DFT results

Q: What does ωB97M-V//ωB97X-D3(BJ) give for the gas-phase dissociation GaCpCl2⁻ (rearranged) → GaCpCl⁻ (rearranged) + Cl (remark: not checked against measurements)?
A: The dissociation energy at 0 K is 2.67 eV.

Q: What does PBEsol on HSE06 geometries give for a Mo-on-Hf substitution in monoclinic HfO2 [P21/c, No. 14] (spin-1 center in the 0 charge state, symmetry close to C1)?
A: The net spin on all the Hf atoms is 0.07 electrons, the net spin on all the Mo atoms is 1.52 electrons and the net spin on all the O atoms is 0.41 electrons.